1. Ru5CuSi4 (space group P4/mmm): DFT (r2SCAN) electronic DOS at the Fermi energy 0.58 per eV per atom
2. Ce2AlGe6 (space group C2/m): DFT (r2SCAN) electronic DOS at the Fermi energy 0.38 per eV per atom
3. Rh6SiB2 (space group Immm): DFT (r2SCAN) electronic DOS at the Fermi energy 0.84 per eV per atom
4. RuFe2Ba3O9 (space group No. 186): r2SCAN+U electronic DOS at the Fermi energy 0.38 per eV per atom
5. PtNiV6 (space group No. 200): DFT (r2SCAN) electronic DOS at the Fermi energy 1.08 per eV per atom
6. ScNi5Al4 (space group P4/mmm): DFT (r2SCAN) electronic DOS at the Fermi energy 0.53 per eV per atom
7. InTa2S6 (space group P-3m1): DFT (r2SCAN) electronic DOS at the Fermi energy 0.27 per eV per atom
8. Ir4PdGa5 (space group P4/mmm): DFT (r2SCAN) electronic DOS at the Fermi energy 0.21 per eV per atom